DFT results

1. α-cristobalite SiO₂(101) surface with 4.9 Cl atoms per nm², MoCl5 adsorbed, lateral cell area 1.63 nm², under 10 Pa of gas: transition-state theory on rev-vdW-DF2//r2SCAN+rVV10 (remark: not checked against measurements) log10 of the equilibrium fractional coverage by the intact molecule, ignoring reactions (250 °C) -10.9
2. hydroxylated monoclinic HfO2(-111), with 2.3 terminal OH and 2.3 bridging OH per nm², HfCl4 adsorbed on a full inhibitor layer of butanethiol (bound by BuSH + OH* → C4H9S* + H2O; 3.8 per nm²), 1.31 nm² cell, gas at 10 Pa: transition-state theory on r2SCAN+rVV10 (remark: not checked against measurements; it binds more strongly between the inhibitors; rates may be too high at low temperature; with estimated vibrations) log10 of the equilibrium fractional coverage by the intact molecule, ignoring reactions (250 °C) -4.9
3. amorphous Al₂O₃ with 7.2 OH/nm², H2O adsorbed on a full inhibitor layer of acetylacetone (enol) (bound by Hacac + OH* → C5H7O2* + H2O; 3.6 per nm²), lateral cell area 1.11 nm², under 10 Pa of gas: transition-state theory on r2SCAN+rVV10 (remark: this method missed its lab check on layers' densities and losses; one patch of a glass that a learned potential made; the slab has a lower form) log10 of the equilibrium fractional coverage by the intact molecule, ignoring reactions (250 °C) -3.9
4. bare β-Mo2N(001), (dimethylamino)trimethylsilane adsorbed, lateral cell area 1.44 nm², under 10 Pa of gas: transition-state theory on r2SCAN+rVV10 (remark: not checked against measurements; r2SCAN+rVV10's magnetism here may be an artefact; the slab has a lower form) log10 of the equilibrium fractional coverage by the intact molecule, ignoring reactions (250 °C) -0.5
5. clean (100)-oriented TiN surface, bis(1-dimethylamino-2-propoxo)copper adsorbed on a full inhibitor layer of aniline (bound by aniline → C6H6N* + ½ H2; 4.5 per nm²), lateral cell area 1.78 nm², under 10 Pa of gas: transition-state theory on optB88-vdW//r2SCAN+rVV10 (remark: not checked against measurements; its electronic state is in doubt; with estimated vibrations) log10 of the equilibrium fractional coverage by the intact molecule, ignoring reactions (250 °C) -6.8
6. amorphous Si3N4 with 4.3 NH2 and 4.3 NH per nm², bis(cyclopentadienyl)dihydridomolybdenum adsorbed on a full inhibitor layer of acetic acid (bound by AcOH + NH2* → C2H3O2* + NH3; 4.3 per nm²), less one molecule per cell,, 1.16 nm² cell, gas at 10 Pa: transition-state theory on rev-vdW-DF2//r2SCAN+rVV10 (remark: not checked against measurements; one patch of a glass that a learned potential made; the slab has a lower form; with estimated vibrations) log10 of the equilibrium fractional coverage by the intact molecule, ignoring reactions (250 °C) -6.6
7. W(110)-(2×1)-O (0.5 ML, threefold hollow sites), RuO4 adsorbed, lateral cell area 1.13 nm², under 10 Pa of gas: transition-state theory on rev-vdW-DF2//r2SCAN+rVV10 (remark: not checked against measurements; a bond of the adsorbed molecule is much longer than in the gas; includes a rearrangement of the surface) log10 of the equilibrium fractional coverage by the intact molecule, ignoring reactions (250 °C) 0.0
8. bare ruthenium(0001), H2 adsorbed on a full inhibitor layer of 1-hexyne (bound by BuCCH → C6H9* + ½ H2; 6.3 per nm²), lateral cell area 1.57 nm², under 10 Pa of gas: transition-state theory on optB88-vdW//r2SCAN+rVV10 (remark: r2SCAN+rVV10 missed its lab check on layers' densities and losses) log10 of the equilibrium fractional coverage by the intact molecule, ignoring reactions (250 °C) -6.6